gaseous Ir(iPr-amd)(CO)2⁺, doublet, cation of: dicarbonyl(N,N'-diisopropylacetamidinato)iridium by ωB97X-D3(BJ) -> N-Ir-N angle 63 degrees